Computed values

## Ca$_2$Zn$_3$ intermetallic (space group Immm, #71), (100)-oriented surface, 6.6 Å thick
PET-OMAD-S (machine-learned potential) results
γ$_{surf}$: 0.77 J/m2

## CaMgLa$_2$ intermetallic (space group P4/mmm, #123), (110)-oriented surface, 14.1 Å thick
r2SCAN+D3(BJ)-ATM results
γ$_{surf}$: 0.79 J/m2